According to transition-state theory on HSE06-D3(BJ)//r2SCAN+rVV10, tetrakis(dimethylamido)hafnium adsorbed on a full inhibitor layer of HCOOH (bound by HCOOH + OH* → CHO2* + H2O; 6.7 per nm²), less one molecule per cell, on a-HfO2 (6.7 OH/nm²) (1.19 nm² surface unit cell, gas-phase pressure of 10 Pa) (remark: not checked against measurements; one patch of a glass that a learned potential made; with estimated vibrations) has a log10 of the equilibrium fractional coverage by the intact molecule, ignoring reactions (250 °C) of -8.4.